First-principles data

With rev-vdW-DF2, we obtain for one antimony atom incorporated on the scandium sublattice of Al3Sc at 0.2 Å below the Al/Sc-terminated (111) face (Sb relaxes off the site) a height of Sb above the clean surface's top atoms of 1.22 Å, a displacement of Sb from the lattice site of 1.49 Å, a distance from Sb to the nearest Al of 2.95 Å, a Bader charge of Sb of -0.60 e and a largest displacement of a host atom of 0.15 Å. With rev-vdW-DF2, we obtain for Sb in place of one Ta atom 1.3 Å below the Al-terminated Al3Ta(110) surface (Sb relaxes off the site) a height of Sb above the clean surface's top atoms of 0.70 Å, a displacement of Sb from the lattice site of 1.96 Å, a distance from Sb to the nearest Al of 2.83 Å, a Bader charge of Sb of -0.79 e and a largest displacement of a host atom of 0.34 Å.